First-principles data

| compound | space group | theory | strain at the best match to Ge(001) that keeps its symmetry [%] |
|---|---|---|---|
| ZnTh(BO$_3$)$_2$ | No. 122 | r2SCAN | 3.6 |